gaseous TeHF (name: fluorohydridotellurium) was studied in ωB97M-V//ωB97X-D3(BJ), where its cation energy change on optimisation from the neutral molecule's geometry equals -0.06 eV and its anion relaxation energy (E_relaxed − E_neutral geometry) equals -0.63 eV. gaseous InMe(PH3) (name: methyl(phosphine)indium) was studied in ωB97M-V//ωB97X-D3(BJ), where its cation energy change on optimisation from the neutral molecule's geometry equals -0.34 eV. gaseous Zr(iPr)Cl3 (name: trichloro(isopropyl)zirconium) was studied in ωB97M-V//ωB97X-D3(BJ), where its cation energy change on optimisation from the neutral molecule's geometry equals -0.77 eV and its anion relaxation energy (E_relaxed − E_neutral geometry) equals -0.54 eV. gaseous Ru(EtCp)Me(CO)2 (name: dicarbonyl(ethylcyclopentadienyl)(methyl)ruthenium) was studied in ωB97M-V//ωB97X-D3(BJ), where its cation energy change on optimisation from the neutral molecule's geometry equals -0.57 eV. gaseous InHMeCl (name: chlorohydrido(methyl)indium) was studied in ωB97M-V//ωB97X-D3(BJ), where its cation energy change on optimisation from the neutral molecule's geometry equals -0.87 eV and its anion relaxation energy (E_relaxed − E_neutral geometry) equals -0.78 eV. gaseous GeCl2Br2 (name: dibromodichlorogermane) was studied in ωB97M-V//ωB97X-D3(BJ), where its cation energy change on optimisation from the neutral molecule's geometry equals -0.67 eV and its anion relaxation energy (E_relaxed − E_neutral geometry) equals -1.16 eV. gaseous MoHF (name: fluorohydridomolybdenum) was studied in ωB97M-V//ωB97X-D3(BJ), where its cation energy change on optimisation from the neutral molecule's geometry equals -0.11 eV and its anion relaxation energy (E_relaxed − E_neutral geometry) equals -0.50 eV. gaseous BMe3(NCMe) (name: (acetonitrile)trimethylboron) was studied in ωB97M-V//ωB97X-D3(BJ), where its cation energy change on optimisation from the neutral molecule's geometry equals -1.07 eV. Within ωB97M-V//ωB97X-D3(BJ), gaseous Mg(NH2)2 (name: diamidomagnesium) is found to have a cation energy change on optimisation from the neutral molecule's geometry of -0.22 eV. Within ωB97M-V//ωB97X-D3(BJ), gaseous W(O)Me (name: methyloxotungsten) is found to have a cation energy change on optimisation from the neutral molecule's geometry of -0.49 eV and an anion relaxation energy (E_relaxed − E_neutral geometry) of -0.01 eV. gaseous BH(OMe)2 (name: dimethoxyborane) was studied in ωB97M-V//ωB97X-D3(BJ), where its cation energy change on optimisation from the neutral molecule's geometry equals -0.35 eV. gaseous TaF5(SMe2) (name: (dimethyl sulfide)pentafluorotantalum) was studied in ωB97M-V//ωB97X-D3(BJ), where its energy change of the cation on relaxation from the neutral geometry (cation consists of weakly bound fragments) equals -1.30 eV. gaseous W(CO)2(NH3) (name: amminedicarbonyltungsten) was studied in ωB97M-V//ωB97X-D3(BJ), where its cation energy change on optimisation from the neutral molecule's geometry equals -0.30 eV. Within ωB97M-V//ωB97X-D3(BJ), gaseous CHF=CH (name: 2-fluorovinyl radical) is found to have an energy of the rearranged cation relative to the cation at the neutral geometry of -2.01 eV and an anion relaxation energy (E_relaxed − E_neutral geometry) of -0.58 eV. gaseous FeI3 (name: iron triiodide) was studied in ωB97M-V//ωB97X-D3(BJ), where its energy of the rearranged cation relative to the cation at the neutral geometry equals -0.56 eV and its anion relaxation energy (E_relaxed − E_neutral geometry) equals -0.23 eV. Within ωB97M-V//ωB97X-D3(BJ), gaseous Mo(tBu)F5 (name: (tert-butyl)pentafluoromolybdenum) is found to have an energy change of the cation on relaxation from the neutral geometry (cation consists of weakly bound fragments) of -3.02 eV and an anion relaxation energy (E_relaxed − E_neutral geometry) of -0.49 eV. Within ωB97M-V//ωB97X-D3(BJ), gaseous AlCl(NH2) (name: amidochloroaluminium) is found to have a cation energy change on optimisation from the neutral molecule's geometry of -1.03 eV and an anion relaxation energy (E_relaxed − E_neutral geometry) of -0.43 eV. gaseous AlH(NHMe) (name: hydrido(methylamido)aluminium) was studied in ωB97M-V//ωB97X-D3(BJ), where its cation energy change on optimisation from the neutral molecule's geometry equals -0.88 eV and its anion relaxation energy (E_relaxed − E_neutral geometry) equals -0.33 eV. Within ωB97M-V//ωB97X-D3(BJ), gaseous AlMe3(OMe2) (name: (dimethyl ether)trimethylaluminium) is found to have a cation energy change on optimisation from the neutral molecule's geometry of -1.05 eV. Within ωB97M-V//ωB97X-D3(BJ), gaseous Mo(CO)3(CNMe) (name: tricarbonyl(methyl isocyanide)molybdenum) is found to have a cation energy change on optimisation from the neutral molecule's geometry of -0.32 eV and an anion relaxation energy (E_relaxed − E_neutral geometry) of -0.26 eV. gaseous AlCl2(NMe3) (name: dichloro(trimethylamine)aluminium) was studied in ωB97M-V//ωB97X-D3(BJ), where its cation energy change on optimisation from the neutral molecule's geometry equals -1.20 eV and its anion relaxation energy (E_relaxed − E_neutral geometry) equals -0.77 eV. Within ωB97M-V//ωB97X-D3(BJ), gaseous TiF3(NH2) (name: amidotrifluorotitanium) is found to have a cation energy change on optimisation from the neutral molecule's geometry of -0.76 eV and an anion relaxation energy (E_relaxed − E_neutral geometry) of -0.79 eV. Within ωB97M-V//ωB97X-D3(BJ), gaseous Si(NMe2)3(NEtMe) (name: tris(dimethylamino)(ethylmethylamino)silane) is found to have a cation energy change on optimisation from the neutral molecule's geometry of -0.52 eV. gaseous Fe(O2CH) (name: (formato)iron) was studied in ωB97M-V//ωB97X-D3(BJ) (remark: a ground state's spin is unsure), where its cation energy change on optimisation from the neutral molecule's geometry equals -0.24 eV and its anion relaxation energy (E_relaxed − E_neutral geometry) equals -0.11 eV.